Calculated properties

With r2SCAN meta-GGA, we obtain for Sr2NiPd3Sn4 (#115) an ε2^inter(3 eV) of 4.9 and an ε2^inter(5 eV) of 6.9.
Calculations on BaMgAgGe2 (#119) with r2SCAN meta-GGA yield an ε2^inter(3 eV) of 13 and an ε2^inter(5 eV) of 7.6.
With r2SCAN+rVV10, we obtain for Y8Ge3Se3S (#166) an ε2^inter(0.5 eV) of 38, an ε2^inter(0.75 eV) of 20, an ε2^inter(1 eV) of 13, an ε2^inter(1.25 eV) of 14, an ε2^inter(1.5 eV) of 11 and an ε2^inter(2 eV) of 11.
Calculations on Nb3Ag2 (#139) with r2SCAN meta-GGA yield an ε2^inter(0.5 eV) of 40, an ε2^inter(0.75 eV) of 47, an ε2^inter(1 eV) of 39, an ε2^inter(1.25 eV) of 35, an ε2^inter(1.5 eV) of 28 and an ε2^inter(2 eV) of 30.
Calculations on ScNiGa2 (#63) with r2SCAN meta-GGA yield an ε2^inter(0.5 eV) of 39, an ε2^inter(0.75 eV) of 26, an ε2^inter(1 eV) of 19, an ε2^inter(1.25 eV) of 23, an ε2^inter(1.5 eV) of 29 and an ε2^inter(2 eV) of 19.
With r2SCAN meta-GGA, we obtain for Zr8Ag (#139) an ε2^inter(3 eV) of 14 and an ε2^inter(5 eV) of 8.1.
Calculations on Sr2PdAl3 (#166) with r2SCAN meta-GGA yield an ε2^inter(3 eV) of 6.0 and an ε2^inter(5 eV) of 6.4.
With r2SCAN+rVV10, we obtain for La4C2Se (#166) an ε2^inter(0.5 eV) of 26, an ε2^inter(0.75 eV) of 8.0, an ε2^inter(1 eV) of 4.6, an ε2^inter(1.25 eV) of 4.7, an ε2^inter(1.5 eV) of 9.3 and an ε2^inter(2 eV) of 13.
Calculations on Th4GeTe4 (#12) with r2SCAN+rVV10 yield an ε2^inter(0.5 eV) of 22, an ε2^inter(0.75 eV) of 30, an ε2^inter(1 eV) of 23, an ε2^inter(1.25 eV) of 11, an ε2^inter(1.5 eV) of 5.7 and an ε2^inter(2 eV) of 4.2.
With r2SCAN meta-GGA, we obtain for CaLaPt (P4/mmm) an ε2^inter(0.5 eV) of 14, an ε2^inter(0.75 eV) of 24, an ε2^inter(1 eV) of 26, an ε2^inter(1.25 eV) of 28, an ε2^inter(1.5 eV) of 27 and an ε2^inter(2 eV) of 13.
Calculations on Mg2Pd8Bi (#12) with r2SCAN meta-GGA yield an ε2^inter(3 eV) of 10 and an ε2^inter(5 eV) of 6.0.
Calculations on La6Zn5Ge (Cmmm) with r2SCAN meta-GGA yield an ε2^inter(0.5 eV) of 61, an ε2^inter(0.75 eV) of 34, an ε2^inter(1 eV) of 38, an ε2^inter(1.25 eV) of 37, an ε2^inter(1.5 eV) of 31 and an ε2^inter(2 eV) of 21.